r²SCAN run on C12 La21 Mn8 Sb7(111) surface [Fm-3m], outermost layer 3 Sb, subsurface 3 La finished: workfunction = 3.16 eV
HSE run on BiInO3 [Pna21], (110) surface, ending in half a plane of Bi over half a plane of O, half a plane of Bi and 2 O, from the bulk band edges finished: conduction band minimum below the vacuum level = 1.94 eV
r²SCAN run on Si2(CN2)N2 [Aea2], (100) surface, ending in N over Si finished: theoretical surface electronic gap = 4.33 eV
r²SCAN with HSE06 band edges run on Cu2CdGeTe2S2 [C2], S on Te's site, in the growth that favours it most finished: defect formation energy of the 0 charge state for EF at the valence band edge = 0.17 eV, defect formation energy of the -1 charge state for EF at the valence band edge = 1.68 eV, defect formation energy of the -2 charge state for EF at the valence band edge = 2.81 eV
r²SCAN run on B1 La1 Pt2 [P6222], neutral La-site vacancy, at the La-rich extreme finished: formation enthalpy = 3.83 eV
r²SCAN+rVV10 with HSE06 band edges run on Ge1 Pd1 S3 [C2/m], N on the S site, atomic position 4i: 0.13, 0, 0.97 finished: FWHM at room temperature of the luminescence from electron capture by a centre of charge 0 = 0.34 eV
r²SCAN with HSE06 band edges run on yttrium niobate (YNbO4) [C2/m], Y-site vacancy (remark: By its imaginary polar vibration the perfect crystal would distort at 0 K, and these numbers are for the undistorted form) finished: unpaired-spin count for q = +3 = 0.00, unpaired-spin count for q = +2 = 1, unpaired-spin count for q = +1 = 2, unpaired-spin count for q = -3 = 0.00
HSE run on Ag2 Ge1 Mg1 Te4(110) surface [I-42m], outermost layer MgGeTe2, subsurface Te, from the bulk band edges finished: ionization energy = 5.28 eV
r²SCAN with HSE06 band edges run on K2 O12 P4 Sr1 [I-4], interstitial O finished: unpaired-spin count for q = +1 = 1, unpaired-spin count for q = 0 = 0.00, unpaired-spin count for q = -1 = 1, unpaired-spin count for q = -2 = 0.00
r²SCAN run on Ir1 Ni7(110) surface [Fm-3m], outermost layer half a layer of Ni, subsurface Ni3Ir finished: surface formation energy = 2.53 J m-2
HSE run on Cl1 Mn2 O6 Sb3 [P2/c] finished: theoretical monolayer bandgap Eg = 3.49 eV
r²SCAN run on Cr3 Ir1 N1(111) surface [Pm-3m], outermost layer N, subsurface Cr3Ir finished: workfunction = 5.14 eV
r²SCAN run on wurtzite BeO [P63mc], B on Be's site next to a vacancy of Be finished: lowest energy found at a separation of 3.8 Å relative to the nearest-neighbor pair (charge state -1) = 0.52 eV
HSE run on lithium orthothioborate (Li3BS3) [Pnma], interstitial Li (remark: further charges may be stable) finished: donor level (1+/0) above Ev = 3.37 eV, donor ionization energy (1+/0) = 0.77 eV
HSE run on Br3 I4 Te1 V3 [P1] finished: theoretical monolayer bandgap Eg = 1.50 eV
r²SCAN run on double perovskite Sr2GdRuO6(001) surface, outermost layer O, subsurface 2 Sr, from the bulk band edges finished: conduction band minimum below the vacuum level = 2.54 eV